Crystal	Space group	Theory	Result
C10H12Br4Cl2CuN2O	P-1	r2SCAN+rVV10	mean Bader charge (Cl) -0.20 e
Ac(SeO4)Cl	C2/m	r2SCAN	mean Bader charge (Ac) 2.42 e; mean Bader charge (Se) 3.04 e; mean Bader charge (Cl) -0.76 e; mean Bader charge (O) -1.18 e